niobium carbide in P63/mmc, on the lattice of NbN | GGA-PBEsol | nearest-neighbor distance averaged over all atoms: 2.219 angstrom | average nearest-neighbor distance at the 6-coordinate C site: 2.219 angstrom
InGaAsBi in Cm | vdW-DF-C09 | volume: 30 Å³ per atom